Computed values

Compound, Symmetry, Case, Method, Remark, Result
a free-standing (101) film of 6 cation layers cut from tetragonal (P42/nmc) HfO2, -, "indexed on a 3.6 × 3.6 × 5.2 Å cell, 1×2 cell, bare, doped with 2 Al for Hf and 1 O vacancy per 89 Å² cell, dopants in the outermost cation layer", r²SCAN+rVV10, not checked against measurements, Al incorporation energy with corundum as the source and monoclinic HfO₂ as the sink 0.387 eV per Al; change in E_vac(dopant side) − E_vac(far side) due to doping -0.14 eV
OH-terminated amorphous HfO₂ (6.7 OH nm⁻²), -, "surface O atom (bonded to 2 H and Hf; donating an H bond to O; 1.2 Å below the adsorbate-free surface's top heavy atom) beside reacted Si(nPr)Cl3 (split into C3H7Cl2Si (on O) and Cl (on Hf)), coverage 0.84 per nm²", r²SCAN on r²SCAN+rVV10 geometries, "one small patch, and a learned potential made the glass; other products may be lower", ground-state q_Bader(O) -1.32 e; q_Bader(O) with the core hole (hole charge included) -0.81 e
wurtzite Al₀.₇₅Sc₀.₂₅N alloyed with In at 16.7% of the cation sites, -, "stress-free, one quasi-random Al28Sc12In8N48 cell", DFT-HSE06, the same calculation in r2SCAN+rVV10 missed its lab check, electromechanical coupling coefficient k_t² 12.4 %
pair of neutral La and Ir atoms in vacuum, -, "lowest electronic state found, relative to the separate atoms", scalar-relativistic PBE0, "not checked against measurements; lacks spin-orbit coupling, which matters here", interaction energy ΔE_int at 1.1 Å 194.6 eV; interaction energy ΔE_int at 1.2 Å 117.9 eV; interaction energy ΔE_int at 1.3 Å 70.41 eV; interaction energy ΔE_int at 1.4 Å 40.62 eV; interaction energy ΔE_int at 1.5 Å 21.81 eV; interaction energy ΔE_int at 1.6 Å 9.944 eV
gas-phase reaction CH3NHCH2CH2N(CH3)CH3 → CH3N(CH2)CH3 + CH3NHCH2, -, -, r²SCAN+rVV10//PBE0-D3(BJ), not checked against measurements, ΔH_rxn at 298 K 266.5 kJ mol⁻¹
"Ge(100)-(2×1), with one H on each dimer atom", -, "etch step (*Ge)2(*GeH)GeH + HF(g) + H2O(g) → (*Ge)2(*GeH)GeF + H2(g) + H2O(g) (HF replacing H, with H2O as the proton's relay), 1.28 nm² cell", HSE06-D3(BJ)//r²SCAN+rVV10 with a ωB97M-V cluster correction, not checked against measurements, energy change on co-adsorbing the two unreacted molecules (negative means bound) -0.73 eV; relative energy of the separated products (separated reactants = 0) -0.28 eV; energy of the adsorbed products relative to the separated reactants -0.77 eV; E_des (both gaseous products together) 0.49 eV
bare Ru(0001), -, "B atom (in B2H5; bonded to 3 H and B, and to 2 Ru of the surface) of reacted B2H6 (split into B2H5 (on Ru) and H (on Ru)), coverage 0.99 per nm²", r²SCAN ΔSCF on r²SCAN+rVV10 geometries, "its lab check passed, but had no case like this; other products may be lower", "B 1s binding energy (referenced to the Fermi level, calibrated to one measured line) 188.94 eV"
cubic Rh, "Fm3̄m, cubic", "atomic O adsorbate on the (111)-oriented surface, unreconstructed, with the B step (close-packed, with a triangular microfacet), on the vicinal (332) surface with terraces 12.3 Å wide, one O per 8.0 Å of step, with O in the terrace's middle, in an hcp hollow, bonded to 3 Rh of the terrace", DFT-PBEsol, converged only to about 0.04 eV, work-function shift Δφ with respect to the clean surface 0.13 eV
amorphous SiO2 with 4.1 OH per nm², -, "reaction [C2H3O2]* + RuCp2 → C5H5* + [C2H3O2]Ru(C5H5) (RuCp2 = bis(cyclopentadienyl)ruthenium) at a full inhibitor layer of acetic acid (bound by AcOH + OH* → C2H3O2* + H2O; 3.4 per nm²), less one molecule per cell,, 1.45 nm² cell, gas at 10 Pa", transition-state theory on r²SCAN+rVV10, "not checked against measurements; from a constrained structure, not a true saddle; one patch of a glass that a learned potential made; the slab has a lower form; with estimated vibrations", log10 of the prefactor of the reaction from the adsorbed state in s⁻¹ at 250 °C 11.6; log10[k(250 °C)/s⁻¹] for the adsorbed precursor state reacting -17.0
low-density a-InGaZnO₄ (ρ = 5.24 g/cm³), -, "Ga atom (bonded to 4 O; 3.53 Å from the defect) at an O vacancy (charge +2; the missing O was bonded to 1 Ga and 2 Zn; nearest metals Zn at 1.9 Å, Zn at 2.0 Å, Ga at 2.2 Å, Zn at 3.3 Å and Ga at 3.5 Å)", HSE06 on r²SCAN geometries, "such values missed their lab check; a learned potential made the glass; the sign means little, as η is near 1", C_Q (e²qQ/h) of ⁷¹Ga -21.6 MHz
Ruddlesden-Popper Sr₃Ti₂O₇ with 2 Ti replaced by Sn per 2 formula units, -, "lowest arrangement found, stress-free, space group P21/m, the ideal Ruddlesden-Popper cell's axes a ≤ b, single domain at 0 K and fixed strain", DFT (LDA), the same calculation in r2SCAN+rVV10 missed its lab check, b-axis relative permittivity between −1 and +1 MV/cm 29.0; ΔPb from 0 to 1 MV/cm (E ∥ b) 2.48 μC/cm²; energy stored per unit volume in a 1 MV/cm field parallel to b 1.24 J/cm³
the gas-phase reaction SiBr3N(CH3)2 → CH3NCH2 + SiHBr3, -, -, ωB97M-V//PBE0-D3(BJ), not checked against measurements, ΔH_rxn at 298 K 167.4 kJ mol⁻¹
t-phase ZrO₂ (space group P42/nmc) with 6.25 cation% Ce, -, "clamped to the polar phase's (001) plane at +2% biaxial strain, in its own lowest orientation, one quasi-random Zr30Ce2O64 cell", HSE06 on r²SCAN+rVV10 geometries, "not checked against measurements; the tetragonal cell is distorted, and is tetragonal only on average", calculated band gap Eg (counting any defect levels) 4.16 eV
the gas-phase reaction Ti(iBu)Cl3 → TiHCl3 + Me2C=CH2, -, -, transition-state theory on r²SCAN-D4//PBE0-D3(BJ), not checked against measurements; the saddle lies below the separated products, lg(k∞/s⁻¹) at T = 200 °C 0.3; lg(k∞/s⁻¹) at T = 300 °C 2.5; lg(k∞/s⁻¹) at T = 400 °C 4.1
gas-phase dissociative ionization e⁻ + MnCp → Mn + Cp⁺ + 2 e⁻, -, -, B2GP-PLYP-D3(BJ)//ωB97X-D3(BJ), not checked against measurements, thermodynamic threshold energy at 0 K 10.54 eV
amorphous In-Ga-Zn-O (In:Ga:Zn = 1:3:2), -, "Zn atom (bonded to 4 O; 2.54 Å from the defect) at interstitial H (charge -1; as a hydroxyl; nearest metals Ga at 2.4 Å, Zn at 2.5 Å, Zn at 2.5 Å, Zn at 2.7 Å and Ga at 2.7 Å)", DFT-r2SCAN, "not checked against measurements; a learned potential made the glass; metals trap two of the electrons, and in HSE06 such forms are almost never as stable as charge +1; includes a lasting rearrangement of the glass; without the cell's charged background, about 0.2 eV higher per unit of positive charge; with the core hole its sign may differ", "Zn 1s binding energy shift without final-state effects, relative to the Zn average in the defect-free film 0.32 eV; Zn 1s BE shift (initial state only, same atom, defective minus pristine) 0.33 eV"
amorphous In-Ga-Zn-O (In:Ga:Zn = 2:1:1), -, "O atom (bonded to 1 In, 1 Ga and 1 Zn; 2.96 Å from the defect) at interstitial H (charge -1; as H on metal; nearest metals Zn at 1.6 Å, In at 1.8 Å, In at 3.2 Å, In at 3.4 Å and Ga at 3.5 Å)", LAK on r²SCAN geometries, such values missed their lab check; a learned potential made the glass; usually not the lowest form at this charge; includes a lasting rearrangement of the glass, ¹⁷O quadrupole coupling C_Q (eQV_zz/h) 4.84 MHz
RhAl, Pm-3m, -, DFT-r2SCAN, -, mean net atomic charge of Rh from Bader (QTAIM) analysis -2.08 e; mean net atomic charge of Al from Bader (QTAIM) analysis 2.08 e
polar orthorhombic (Pca21) Hf0.5Zr0.5O2 with Ca on 3.12% of the cation sites and compensating vacancies on 1.56% of the O sites, -, "(111) film at +2% biaxial strain, one quasi-random Zr16Hf15CaO63 cell", r²SCAN+rVV10, -, Born effective charge Z* of Ca (average) 2.52 e; Born effective charge Z* of Hf (average) 5.22 e; Born effective charge Z* of Zr (average) 5.30 e; Born effective charge Z* of O (average) -2.63 e
diamond cubic Si, -, "C-Ni pair (C_Si–Niᵢ), charge 0", DFT-r2SCAN, such values missed their lab check; one k-point can split like atoms by about 0.3 eV; the frozen core may make Si's shifts 10 to 20% too large, "initial-state Si 2p core-level binding energy shift relative to the pristine crystal for an atom 3.8 Å from the defect center 0.16 eV; initial-state Si 2p core-level binding energy shift relative to the pristine crystal for an atom 4.0 Å from the defect center 0.07 eV; initial-state Si 2p core-level binding energy shift relative to the pristine crystal for an atom 4.8 Å from the defect center 0.03 eV; mean initial-state Si 2p binding energy shift of 2 atoms at 5.1 Å from the defect centre, relative to the pristine crystal 0.01 eV"
cubic Pt, "Fm3̄m, cubic", substitutional Ru, DFT-PBEsol, this method missed its lab check, "formation energy relative to the unstrained crystal at -1.5% hydrostatic volume strain -48 meV; formation energy relative to the unstrained crystal at +1.5% hydrostatic volume strain 46 meV; strain-induced change in formation energy, (111) biaxial strain of -2% -17 meV; strain-induced change in formation energy, (111) biaxial strain of +2% 77 meV; strain-induced shift in formation energy, uniaxial stress along [100], ε = -1% -4 meV; strain-induced shift in formation energy, uniaxial stress along [100], ε = +1% 7 meV"
MoO₂Br₂(ads) → MoO₂Br(ads) + Br(ads) on Mo(110) at a Zn precoverage of 14.3 nm⁻², -, 1.12 nm² cell, rev-vdW-DF2, "this method missed its lab check on clean surfaces' barriers; the barrier may be far too high, as the path may not begin at the reactant's lowest pose; DFT didn't follow the whole path; it binds differently on the clean surface", "transition-state energy relative to that on the clean surface, both referenced to the gas phase 4.35 eV"
amorphous In-Ga oxide (In:Ga = 1:1), -, "Ga atom (with a share of the trapped electrons; neighbours O at 1.86, 1.91 and 1.93 Å; nearest metal Ga at 2.43 Å; 2.97 Å from the defect) at interstitial H (charge -1; as a hydroxyl; nearest metals Ga at 2.4 Å, In at 2.6 Å, Ga at 2.9 Å, Ga at 3.0 Å and Ga at 3.1 Å)", LAK ΔSCF on r²SCAN geometries, "not checked against measurements; a learned potential made the glass; metals trap two of the electrons, and in HSE06 such forms are almost never as stable as charge +1; includes a lasting rearrangement of the glass; without the cell's charged background, about 0.2 eV higher per unit of positive charge", Ga 2p core-level shift (CLS) from the mean Ga binding energy in the pristine film -0.35 eV
hydrolytic Si–O cleavage facilitated by aqueous ethylenediamine in a Si(OH)₃-OSi(OH)₃ cluster representing SiO₂, -, "3 further explicit waters, etchant at 1 mol/L, associative path", B3LYP-D4/C-PCM, this method missed its lab check, free energy rise between the two structures that determine the ωB97M-V barrier (25 °C) 31.6 kJ mol⁻¹